With HSE06, we obtain for substitutional vanadium on the tantalum site in Ti5Ta in P-62m, #189 (1 in 6) a density of states N(E) averaged over approximately EF ± 0.4 eV of 0.959 states/eV per atom. Calculations on the (11-20) face of ZnMoN2 in P63/mmc, #194 (4.3 Å film) with LDA yield an E_vac − E_CBM of 4.59 eV. With optB86b-vdW, we obtain for the (100) face of LaNiCuAl2 in P4/nmm, #129 (10.6 Å film) a computed VBM–CBM gap of 0.00 eV. Calculations on the (100) face of Zr2InAl in I4/mmm, #139 (8.6 Å film) with r²SCAN yield a computed VBM–CBM gap of 0.00 eV.